Simulation summary

| Formula | System | Method | Remark | Areal number density of film Zr to electrode Pt contacts [per nm²] | Shortest Zr(film)–Pt(electrode) distance [Å] | avg. contact length, film Zr to electrode Pt [Å] |
|---|---|---|---|---|---|---|
| Pca2_1 Hf0.5Zr0.5O2(111) ferroelectric capacitor with Pt(111) electrodes under short-circuit boundary conditions | 6 cation planes thick, ordered alloy, fcc Pt strained to fit the film, abrupt single-domain model, polarization counted from cubic fluorite, with 1/2 O removed and 1/2 N added for each outermost cation at its top interface, polarized away from the top interface, at the interface that the polarization points away from | r2SCAN+rVV10 | not checked against measurements | 13.3 | 2.98 | 3.35 |